Calculated properties

Task: estimate the PBEsol on HSE06 geometries result for the In$_{Hf}$–Ta$_{Hf}$ pair in m-hafnia (charge -1, spin 1/2, about C1 symmetry, nucleus: Hf with 7 O at 2.05 to 2.25 Å, 3.43 Å from the atom with the most spin) (remark: hardly checked against measurements for such a metal; the isotropic part lacks core polarization).
Answer: A$_{iso}$(¹⁷⁷Hf) 10.6 MHz and ¹⁷⁷Hf anisotropic hyperfine parameter b (A∥ = a + 2b) 0.52 MHz